## VC [Fm-3m, cubic], O trapped at a vacancy of V, O next to 5 V, host C displaced off the lattice sites, including the vacancy's formation, O taken from O2 gas, removed V referred to the pure element
DFT (r2SCAN) results
remark: not checked against measurements; run without spin, though r2SCAN would give the crystal moments
heat of solution without zero-point correction: 1.06 eV
zero-point-corrected energy of solution ΔE_sol: 1.08 eV

## wurtzite-type AlN with calcium substituted on 4.17% and tin on 4.17% of the cation sites, stress-free, one quasi-random Al44Ca2Sn2N48 cell, uniform polarization reversal through the layered hexagonal structure
r2SCAN+rVV10 results
average anion displacement during polarization switching, measured against the cations: 1.183 angstrom
effective charge of an anion over its travel: -2.98 e

## a-InZnO (In:Zn = 1:1), O atom (of a hydroxyl; neighbours In at 2.19 Å (which has 6 O), In at 2.22 Å (6 O); H at 0.974 Å; 0.97 Å from the defect) at interstitial H (charge -1; as a hydroxyl; nearest metals Zn at 2.6 Å, Zn at 2.6 Å, In at 2.7 Å, In at 2.7 Å and Zn at 3.0 Å)
HSE06 on r2SCAN geometries results
remark: such values missed their lab check; a learned potential made the glass; it may ionize in a larger cell; metals trap two of the electrons, and in HSE06 such forms are almost never as stable as charge +1; includes a lasting rearrangement of the glass
nuclear quadrupole coupling constant C_Q of ¹⁷O: 7.00 MHz
quadrupolar asymmetry parameter η_Q: 0.60

## ZnGaInO4 [P2/m, monoclinic], pair made of a F interstitial defect and a F interstitial defect, with its cations ordered, net spin 1 μB at charge -1 and 0 μB at charge -2, in a metastable form at charge -2
DD-r2SCAN results
remark: one charge is never the lowest (negative U)
(-2/-1) charge transition level above the VBM: 2.48 eV
(-2/-1) charge transition level below the CBM: 1.60 eV

## amorphous SiO2 with 1.4 free OH per nm², etch step (*O)2Si(OH)2 + H2O(g) + H2O(g) → (*O)Si(OH)3 + *OH + H2O(g) (H2O breaking the Si-O back bond, with a second H2O as the proton's relay; once the site has reacted with 1 H2O), at the Si that starts bonded to O at 1.61, O at 1.63, O at 1.63 and O at 1.64 Å, whose 1.61 Å bond breaks, 1.45 nm² cell
RPBE//r2SCAN+rVV10 results
remark: r2SCAN+rVV10 missed its lab check on barriers; a higher saddle may lie on the way; one patch of a glass that a learned potential made; one site of one small amorphous model; the barrier may be largely the molecule's release from another site; the saddle may be that of another motion; the surface is metastable, as it has a lower form
reaction barrier measured from the adsorbed initial state: 2.63 eV
E(TS) − E(separated reactants): 1.32 eV
reverse activation barrier with respect to the adsorbed final state: 1.20 eV

## hydroxyl-terminated α-Al2O3(0001) (15.3 μ-OH/nm²), band of the Al-O stretch of O bonded to two Al and Ru (mixed with the bend of CH bonded to two C and Ru; one mode per cell) at the reacting site after the step O-H* + Ru(EtCp)2 → O-Ru(EtCp)* + EtCpH, 1.4 nm² cell
DFT (PBEsol) results
remark: not checked against measurements; the product may have lower forms
infrared intensity I_⊥ (per cell, field perpendicular to the surface plane): 54 km/mol

## amorphous oxide with a metal composition of In:Ga:Zn = 1:1:2, Ga atom (neighbours O at 1.82, 1.83, 1.84 and 1.98 Å; nearest metal Ga at 2.78 Å; 1.79 Å from the defect) at an O vacancy (charge +2; the missing O was bonded to 1 In and 2 Ga; nearest metals Ga at 1.8 Å, In at 2.4 Å, Ga at 2.7 Å, Ga at 3.2 Å and In at 3.6 Å)
HSE06 ΔSCF on r2SCAN geometries results
remark: not checked against measurements; a learned potential made the glass; without the cell's charged background, about 0.2 eV higher per unit of positive charge
Ga 2p BE shift vs. mean Ga BE of the defect-free film: 0.69 eV

## polar orthorhombic HfO2 [Pca21, orthorhombic], pair made of a Zr substitutional on Hf and a C substitutional on O, charge +1, at a 4-fold site of O, C1 symmetry
HSE06 at r2SCAN's lattice results
C–O bond length at the defect: 1.424 angstrom

## Al3Ru2 [I4/mmm, tetragonal], Li substitutional on Ru
RPBE on r2SCAN geometries results
remark: not checked against measurements
solution energy of Li relative to bulk Li and bulk Ru: 1.41 eV

## gas-phase oxidative addition Rh(EtCp) + Cl2 → Rh(EtCp)Cl2
PBE0-D3(BJ)//ωB97X-D3(BJ) results
remark: the same calculation in ωB97M-V missed its lab check on transition metals' reaction enthalpies
ΔH_r(T = 298 K): -454.1 kJ mol⁻¹

## Si, pair made of a Cl interstitial defect and substitutional Bi, in its lowest form at each charge
DD-r2SCAN results
relaxation volume in charge state 0: 33.2 Å^3
minimum dE_f/dε over defect orientations for biaxial tensile strain in the (001) plane, charge state 0: -270 meV/%
upper bound over defect orientations of the formation energy change per unit tensile biaxial strain in the (001) plane, defect charge 0: -237 meV/%
lowest slope of formation energy vs. tensile strain among defect orientations, uniaxial stress along [110], charge 0: -179 meV/%
dE_f/dε for uniaxial stress ∥ [110] (ε > 0 in tension, q = 0, max. over orientations): -66 meV/%

## MgO(210) surface [Fm-3m, cubic], 15.9 Å slab, with a stepped cut in a cell of 4.20 × 9.38 Å
DFT (r2SCAN) results
remark: may be a surface state
ionization energy from the highest occupied level: 5.53 eV